Computed values

When AlBN2 (space group P-6m2) is calculated with r2SCAN+D3(BJ), the V/N is 12.3 Å3/atom.
When InAl2P3 (space group P3m1) (-3.6% biaxial strain in the (0001) plane, other dimensions held) is calculated with DFT (PBE), the orientationally averaged effective hole mass (harmonic average) is 0.327 m₀, the energy difference ΔE with respect to the unstrained lattice is 35.50 meV per atom and the average in-plane normal stress (+ tensile, − compressive) is -7.428 GPa.
We ran GLLB-SC on orthorhombic C<sub>3</sub>Si (space group Imm2) (uniaxial strain ∥ [100]: +3%, transverse dimensions constant) and found that its computed direct gap E<sub>g</sub>,dir is 1.627 eV.
When trigonal CdO<sub>2</sub>Zn (space group P3m1) (+1% (0001) biaxial strain) is calculated with PET-OMat-S (machine-learned potential), the V/N is 14.8 Å3/atom.
When In3PAsSb (space group Imm2) (+1.5% biaxial strain in the (001) plane) is calculated with PET-OMAD-S (machine-learned potential), the V/N is 29.6 Å3/atom.
We ran DFT-LDA on monoclinic GeSeSnTe (space group Pm) (strained +5.4% in shear between [100] and [010]) (remark: doubtful: the gap is so narrow that the bands may be inverted) and found that its effective mass of electrons is 0.14 m₀.
When orthorhombic Mo<sub>3</sub>Te<sub>8</sub>W (space group Imm2) (-1% (010) biaxial strain) is calculated with rev-vdW-DF2, the longest Te–neighbour distance in the first coordination sphere is 2.730 Å and the lattice strain Δd/d<sub>0</sub> of the (010) planes is 0.511 %.
We ran DFT (PBE) on GaAlN2 (space group R3m) (+2% biaxial strain in the (0001) plane) and found that its a-axis lattice constant is 3.228 Å, its cell parameter along the c axis is 15.39 Å, its theoretical density is 4.475 g/cm^3, its mean nearest-neighbour (NN) spacing is 1.933 Å, its shortest center-to-vertex distance in the Ga coordination polyhedron is 1.980 Å and its longest Ga–neighbour distance in the first coordination sphere is 1.984 Å.
When Pb3Hg3Sb2WO14 (space group P321) is calculated with DFT (PBE), the V/N is 18.7 Å3/atom.
We ran DFT (PBE) on orthorhombic InSeTeTl (space group Ima2) (+2% (010) biaxial strain) and found that its effective mass of electrons is 0.43 m₀.
When rhombohedral CoLiOSe (space group R3m) is calculated with DFT (PBEsol), the lowest ω<sub>opt</sub>(Γ) (< 0 if imaginary) is 180.8 cm-1.
When KLaTi2O6 (space group P4/mmm) (+2.4% biaxial strain in the (001) plane, other dimensions held) is calculated with DFT (PBEsol), the mean nearest-neighbour (NN) spacing is 2.123 Å, the shortest center-to-vertex distance in the K coordination polyhedron is 2.814 Å and the longest K–neighbour distance in the first coordination sphere is 2.916 Å.
We ran TPSS on tetragonal Hf<sub>3</sub>S<sub>8</sub>Zr (space group P-4m2) (remark: doubtful: it includes the strain energy of another functional's geometry) and found that its formation enthalpy is -1.36 eV per atom.
When orthorhombic CdGeLa<sub>2</sub> (space group Amm2) is calculated with PET-OMAD-S (machine-learned potential), the formation enthalpy is -0.59 eV per atom.
We ran PET-OMat-S (machine-learned potential) on V2AlC MAX phase (space group P63/mmc) (+1% uniaxial strain along [0001]) and found that its energy difference ΔE with respect to the unstrained lattice is 0.963 meV per atom and its axial stress under uniaxial loading (tensile positive) is 2.529 GPa.
When BaSrZr2O6 (space group P4/mmm) (at 3 GPa) is calculated with DFT-LDA, the effective mass of electrons is 0.46 m₀.
When tetragonal Ni<sub>2</sub>OSe (space group P4/mmm) (at a pressure of 5 GPa) is calculated with LAK (remark: doubtful), the V/N is 13.3 Å3/atom.
We ran PBEsol+D3(BJ) on InGaSe2 (space group P4/mmm) and found that its second-order elastic constant C<sub>33</sub> is 123.0 GPa, its second-order elastic constant C<sub>44</sub> is 16.76 GPa, its Poisson's ratio (Hill) is 0.346, its polycrystalline P-wave velocity is 3.942 km/s, its transverse sound velocity v<sub>t</sub> of the polycrystalline aggregate is 1.914 km/s and its elastic-constant Debye temperature T<sub>D</sub> is 230.1 K.
When rhombohedral LuO<sub>3</sub>Sc (space group R-3c) is calculated with SevenNet-l3i5+D3(BJ) (machine-learned potential) (remark: without LO-TO splitting), the maximum zone-center phonon frequency (no LO-TO splitting) is 632 cm-1.
When orthorhombic Ge<sub>4</sub>NbTi (space group Amm2) (using the TiNbSi<sub>4</sub> cell parameters) is calculated with PBEsol+SOC, the electronic density of states near the Fermi level (within about 0.2 eV) is 0.500 states/eV per atom.
We ran PET-OMat-S (machine-learned potential) on tetragonal CuNi<sub>2</sub>Zn<sub>3</sub> (space group P4/mmm) (+1% (110) biaxial strain) and found that its energy difference ΔE with respect to the unstrained lattice is 1.408 meV per atom and its average in-plane normal stress (+ tensile, − compressive) is 1.777 GPa.
When PHF2 (space group P212121) (-2% biaxial strain in the (001) plane) is calculated with PBE0@PBE, the computed band gap is 4.75 eV.
When orthorhombic Si<sub>4</sub>TaTiZr<sub>2</sub> (space group Pmm2) (+2.4% uniaxial deformation along [010]) is calculated with LAK, the electronic density of states near the Fermi level (within about 0.2 eV) is 0.475 states/eV per atom.
We ran DFT (PBE) on tetragonal GaP<sub>2</sub>Sb (space group P-4m2) (using the GaAlP<sub>2</sub> cell parameters) and found that its electronic density of states near the Fermi level (within about 0.2 eV) is 0.583 states/eV per atom.